Calculated properties

a single V adatom on W(110) by transition-state theory on RPBE with r2SCAN+rVV10's prefactor (remark: the same calculation in r2SCAN+rVV10 missed its lab check on barriers; functionals disagree on its spin) => k_hop per path along the easiest direction (T = 25 °C) 1000 s⁻¹, k_hop per path along the easiest direction (T = 100 °C) 84000 s⁻¹, k_hop per path along the easiest direction (T = 250 °C) 1.3e+07 s⁻¹, k_hop per path along the easiest direction (T = 400 °C) 2.1e+08 s⁻¹
isolated Mo adatom on clean β-Si3N4(0001) by transition-state theory on r2SCAN+rVV10 (remark: this method missed its lab check on barriers; the search for paths was incomplete; a lower route may have been missed; the surface is metastable, as it has a lower form) => k_hop per path along the easiest direction (T = 25 °C) 9.4e-32 s⁻¹, k_hop per path along the easiest direction (T = 100 °C) 5.6e-23 s⁻¹, k_hop per path along the easiest direction (T = 250 °C) 5.6e-13 s⁻¹, k_hop per path along the easiest direction (T = 400 °C) 2e-07 s⁻¹
Co/Pt(2 ML)/Ru(0001) (single adatom, pseudomorphic film) by transition-state theory on r2SCAN+rVV10 (remark: not checked against measurements; the adatom is metastable, as it's lower once it enters or rearranges the surface; the added element's arrangement is assumed) => k_hop per path along the easiest direction (T = 25 °C) 4.8e+09 s⁻¹, k_hop per path along the easiest direction (T = 100 °C) 1.7e+10 s⁻¹, k_hop per path along the easiest direction (T = 250 °C) 6.9e+10 s⁻¹
a single Hf adatom on Pt(100) by transition-state theory on r2SCAN+rVV10 (remark: this method missed its lab check on barriers) => k_hop per path along the easiest direction (T = 25 °C) 7.9e-17 s⁻¹, k_hop per path along the easiest direction (T = 100 °C) 4.2e-11 s⁻¹, k_hop per path along the easiest direction (T = 250 °C) 0.00014 s⁻¹, k_hop per path along the easiest direction (T = 400 °C) 0.58 s⁻¹